Simulation summary

reaction cyclo[C(CH2CH3)CH2CH2CHCH]* → EtCpH* + H* on Ir(111), EtCpH: 1-ethylcyclopentadiene by optB88-vdW//rev-vdW-DF2 (remark: not checked against measurements) => ΔE_rxn (species adsorbed separately) -0.50 eV
Al(111) with a terrace F density of 8.2 per nm², etch step *AlF + *F → AlF2(g) (the Al is an adatom, and takes F from the terrace), 1.10 nm² cell by r2SCAN+rVV10 (remark: not checked against measurements; other bonds change too; the initial surface has a lower form) => E_rxn to the adsorbed product state -1.26 eV
the reaction NH* + O* → OH* + N* on N-terminated ε-TaN(10-11) by rev-vdW-DF2 (remark: not checked against measurements) => ΔE_rxn (species adsorbed separately) 1.06 eV
SiN(a) → N(a) + Si(a) on the CoSi₂(111) surface terminated by Si by r2SCAN+rVV10//rev-vdW-DF2 (remark: not checked against measurements; the surface itself rearranges) => ΔE_rxn (species adsorbed separately) 0.72 eV
CCHN* → CHC* + N* on Al/Ni-terminated NiAl(110) by rev-vdW-DF2 (remark: not checked against measurements) => ΔE_rxn (species adsorbed separately) -0.05 eV
the reaction Al(dmap)I2* → Al(dmap)I* + I* on Al-terminated θ-CuAl2(001), dmap: 1-dimethylamino-2-propoxide by optB88-vdW//rev-vdW-DF2 (remark: this method puts whole depositions too far uphill) => ΔE_rxn (species adsorbed separately) 0.03 eV
Zr₂Al₂O₇ (amorphous), reaction Zr-O + H2O → Zr-OH + H-O of one molecule with one Zr-O bond, lowest found in a search over such bonds by r2SCAN on r2SCAN+rVV10 geometries (remark: the same calculation in r2SCAN+rVV10 missed its lab check on reaction energies; a learned potential made the glass; the search is unsure in glasses with a metal) => product-state energy with the free molecule plus empty glass as the zero of energy (negative = more stable) -0.70 eV
CCHCHC(a) → CHCHC(a) + C(a) on TiAl(110) (γ phase, Al-terminated) by rev-vdW-DF2 (remark: not checked against measurements) => ΔE_rxn (species adsorbed separately) 0.48 eV
reaction Co(acac)* + H* → Co* + Hacac* on Co/Si-terminated CoSi(100), Hacac: acetylacetone (enol), acac: acetylacetonate by r2SCAN+rVV10//rev-vdW-DF2 (remark: this method puts whole depositions too far uphill; the energy of spin polarization is rev-vdW-DF2's; the slab's lower magnetic state isn't used) => ΔE_rxn (species adsorbed separately) 0.99 eV
bare TiN(100), reaction NMe3 → C3H8N* + H* (by C-H scission, on the surface's metal atoms; NMe3 = trimethylamine), 1.16 nm² cell by optB88-vdW//r2SCAN+rVV10 (remark: not checked against measurements) => reaction energy to the adsorbed products, relative to the separated reactants -0.25 eV
elementary step *NH → *H + *N on the Si-terminated tetragonal MoSi₂(112) surface by rev-vdW-DF2 (remark: not checked against measurements; the surface itself rearranges) => ΔE_rxn (species adsorbed separately) -0.03 eV
otherwise Cl-passivated Si(001)-(2 × 1) surface, reaction SnCl2(g) → SnCl2* (addition to dangling bonds; the Sn atom bridges the two sites) at the two atoms of one dimer (bare Si and bare Si), 2.36 nm² cell by HSE06-D3(BJ)//r2SCAN+rVV10 with a ωB97M-V cluster correction (remark: not checked against measurements) => reaction energy ΔEr with respect to the isolated reactants -1.16 eV
bare (111) face of copper, reaction SiH3(nBu) → SiH2(nBu)* + H* (SiH3(nBu) = butylsilane), 0.88 nm² cell by optB88-vdW//r2SCAN+rVV10 (remark: not checked against measurements) => energy of the adsorbed products relative to the separated reactants, with surface annealing -0.90 eV
otherwise Cl-passivated Si(001)-(2 × 1) surface, reaction CH3* + H* → CH4(g) (recombinative desorption) at the two atoms of one dimer (Ge-CH3 and Ge-H), 2.36 nm² cell by HSE06-D3(BJ)//r2SCAN+rVV10 (remark: not checked against measurements) => reaction energy ΔE with the products at infinite separation 1.30 eV, reaction energy (to the adsorbed products, before desorption) 1.03 eV, desorption energy E_des of the gaseous product 0.28 eV
the reaction AlH(CH3)2* + TiBr4* → AlH(CH3)2Br* + TiBr3* on Al-terminated Al3Ti(110) by RPBE//rev-vdW-DF2 (remark: this method puts whole depositions too far uphill; the program warned about an electronic state) => ΔE_rxn (species adsorbed separately) 0.14 eV
amorphous sp²-BN, reaction B-N + HF → B-F + H-N of one molecule with one B-N bond, at one 1.46 Å bond picked for a low transition state, with the attacked B bonded to 3 N, and the leaving N to 3 B at angles of 95° and 139° to the bond by r2SCAN+rVV10 (remark: this method missed its lab check on reaction energies; the glass is a bond-switching model; other bonds change too) => product-state energy with the free molecule plus empty glass as the zero of energy (negative = more stable) -2.33 eV